Calculated properties

When a near-interfacial germanium vacancy in a SiO$_{2}$/Si$_{0.75}$Ge$_{0.25}$ heterostructure ((001) orientation, Si$_{0.75}$Ge$_{0.25}$ strained to match Si) (in the Si$_{0.75}$Ge$_{0.25}$, 6.1 Å away from interface 2, site bonded to 1 germanium and 3 silicon atoms) is calculated with TASK (remark: one site in one model; a nearby site is lower; a lower state of another sort isn't counted; not converged with the cell's size; the same calculation in HSE06 missed its lab check), the defect transition level (0/-1) above E$_{V}$ of Si$_{0.75}$Ge$_{0.25}$ is 0.31 eV and the defect transition level (-1/-2) above E$_{V}$ of Si$_{0.75}$Ge$_{0.25}$ is 0.57 eV.
When S on Si's site near the interface of pseudomorphic Si0.75Ge0.25 on Si(001) (2.1 Å into the Si0.75Ge0.25 from interface 1, at a site bonded to 4 Si) is calculated with r2SCAN (remark: one site in one model; the same calculation in HSE06 missed its lab check), the defect transition level (+2/+1) above E$_{V}$ of Si$_{0.75}$Ge$_{0.25}$ is 0.00 eV and the defect transition level (+1/0) above E$_{V}$ of Si$_{0.75}$Ge$_{0.25}$ is 0.38 eV.